{"formula": "tetragonal BaO2", "sg": "I4/mmm", "case": "no spin", "xc": "r²SCAN", "calculated electronic band gap [eV]": 2.7}
{"formula": "CsAl2F7", "sg": "P4/mmm", "xc": "r²SCAN", "calculated electronic band gap [eV]": 7.0}